Simulation summary

According to r²SCAN with semicore states, an In atom (bonded to 5 O at 2.03 to 2.48 Å) in amorphous InGaZnO4 generated with a cooling rate of 270 K/ps (defect-free, quenched sample 8) (remark: such values missed their lab check, which had only other elements; a learned potential made the glass) has a quadrupole coupling C_Q of ¹¹⁵In of -238 MHz. At the HSE06 on r²SCAN geometries level, an In atom (bonded to 6 O at 2.06 to 2.42 Å) in amorphous multicomponent oxide with In, Ga and Zn cations in a mole ratio of 2:1:1 (defect-free, quenched sample 4) (remark: such values missed their lab check, which had only other elements; a learned potential made the glass) shows a quadrupole coupling C_Q of ¹¹⁵In of -292 MHz. At the r²SCAN with semicore states level, an In atom (bonded to 5 O at 2.06 to 2.21 Å) (the 2nd highest in coupling of 3 such) in amorphous multicomponent oxide with In, Ga and Zn cations in a mole ratio of 10:1:1 (defect-free, quenched sample 1) (remark: such values missed their lab check, which had only other elements; a learned potential made the glass) shows a quadrupole coupling C_Q of ¹¹⁵In of -190 MHz. According to HSE06 on r²SCAN geometries, an In atom (bonded to 6 O; 3.64 Å from the defect) at interstitial H (charge -1; as H on metal; nearest metals In at 1.8 Å, In at 2.0 Å, Ga at 2.8 Å, In at 3.0 Å and In at 3.6 Å) in amorphous In-Ga-O with In:Ga = 1:2 (remark: such values missed their lab check, which had only other elements; a learned potential made the glass; usually not the lowest form at this charge; includes a lasting rearrangement of the glass) has a quadrupole coupling C_Q of ¹¹⁵In of 160 MHz.